Calculated properties

Compound, Space group, Theory, Result, experiment
Lu3InGe4O14, #166, r2SCAN, density 8.14 g/cm³; energy above competing phases 5 meV/atom; cohesive energy 5.79 eV/atom, -
MgMoO4, #63, r2SCAN+rVV10, density 3.97 g/cm³; energy above competing phases 23 meV/atom; cohesive energy 5.71 eV/atom, -
Tl2ThSn2Te5, #12, r2SCAN+rVV10, density 7.22 g/cm³; energy above competing phases 27 meV/atom; cohesive energy 3.69 eV/atom, -
SrTc2P2, #139, r2SCAN, density 6.13 g/cm³; energy above competing phases -48 meV/atom; cohesive energy 5.07 eV/atom; states at Fermi level 0.66 per eV per atom, -
ThReCN2, #123, r2SCAN+rVV10, density 12.33 g/cm³; cohesive energy 6.92 eV/atom; states at Fermi level 0.262 per eV per atom, -
LiBi3S5, #12, r2SCAN+rVV10, density 6.13 g/cm³; energy above competing phases -2 meV/atom; cohesive energy 3.38 eV/atom, -
CaZnTi2O6, #146, r2SCAN, density 4.54 g/cm³; cohesive energy 6.00 eV/atom, -
Hg2SbF6, #12, r2SCAN+D4, density 6.63 g/cm³; energy above competing phases -6 meV/atom; states at Fermi level 0.00 per eV per atom, -
HgZrO3, #12, r2SCAN+D4, density 7.00 g/cm³; energy above competing phases 65 meV/atom, -
LiTm2PS2, #164, r2SCAN, density 5.96 g/cm³; energy above competing phases 9 meV/atom, -
BaPd2Ge, #194, r2SCAN, density 7.46 g/cm³; energy above competing phases 59 meV/atom; cohesive energy 4.20 eV/atom; states at Fermi level 0.55 per eV per atom, -
Na7(HPO4)2(PO4), #7, r2SCAN, density 2.42 g/cm³; energy above competing phases 40 meV/atom; cohesive energy 4.55 eV/atom, -
ScNbP2, #194, r2SCAN, density 4.83 g/cm³; energy above competing phases 99 meV/atom; cohesive energy 5.61 eV/atom; states at Fermi level 0.10 per eV per atom, -
Ba(ClO2)2, #12, r2SCAN+rVV10, density 3.90 g/cm³; energy above competing phases 352 meV/atom; cohesive energy 3.31 eV/atom, -
BaHgS2, #26, r2SCAN+rVV10, density 6.01 g/cm³; energy above competing phases -24 meV/atom; cohesive energy 3.68 eV/atom, density = 5.92 g/cm³ (measured density)
LaBiO2Cl2, #129, r2SCAN+D4, density 6.56 g/cm³; energy above competing phases 35 meV/atom, -
LaScGe, #139, r2SCAN, density 5.45 g/cm³; energy above competing phases -39 meV/atom; states at Fermi level 0.51 per eV per atom, -
LiMoN2, #160, r2SCAN, density 5.65 g/cm³; cohesive energy 4.82 eV/atom; states at Fermi level 0.594 per eV per atom, -
Li2CdF4, C2/m, rev-vdW-DF2, density 3.58 g/cm³; energy above competing phases 44 meV/atom, -
Ta4Cu3, #191, r2SCAN, density 14.33 g/cm³; cohesive energy 6.20 eV/atom; states at Fermi level 0.68 per eV per atom, -
HgGa4As4Se, R3m, r2SCAN+rVV10, density 6.05 g/cm³; energy above competing phases 17 meV/atom; cohesive energy 3.18 eV/atom, -
DyIr2Ga3, #191, PBEsol, density 12.46 g/cm³; states at Fermi level 0.55 per eV per atom, -
tetragonal GeAs, -, r2SCAN, density 6.01 g/cm³; energy above competing phases 149 meV/atom; cohesive energy 3.29 eV/atom; states at Fermi level 0.24 per eV per atom, "density = 6.1 g/cm³ (tetragonal high-pressure phase (distorted NaCl), quenched, X-ray density)"
BaPd2Ge2, #139, PBE, density 7.32 g/cm³; energy above competing phases 10 meV/atom; cohesive energy 4.02 eV/atom; states at Fermi level 0.64 per eV per atom, -